Calculated properties

Task: estimate the LDA result for PbSiSb2 (R3m, no. 160).
Answer: volume 33.4 Å³/atom